Computed values

crystal & symmetry & case & method & enthalpy relative to the CsCl type structure [meV/atom] \\
\hline
WRe & No. 65 & at 16 GPa & PET-MAD-S 1.6 (machine-learned potential) & 35.20 \\